Calculated properties

formula & space group & case & method & displacement of the P atom from the lattice site (charge +5) [Å] \\
\hline
α-Ga$_2$O$_3$ & R$\bar{3}$c & P$_{O}$ defect & DFT-r2SCAN & 1.81 \\